ScZr8 (P6/mmm) was studied in HSE06, where its DOS within ~0.2 eV of EF equals 0.436 states/eV per atom.

Within LDA, 1T-platinum(IV) selenide (P-3m1) (biaxially strained by +1.5% in the (0001) plane) is found to have a lowest optical phonon frequency at Γ (imaginary shown as negative) of 160.8 1/cm.